First-principles data

one Re atom on free-standing monolayer 1H-WSe2 with one Se vacancy in the upper face, at the transition state for passing through; r²SCAN+rVV10; deformation energy of the sheet: 5.90 eV
V/1H-MoTe2 monolayer with one upper-face Te monovacancy (one V atom, no substrate), TS for passing through the sheet; r²SCAN+rVV10 (remark: the top is a crossing of two electronic states); deformation energy of the sheet: 0.99 eV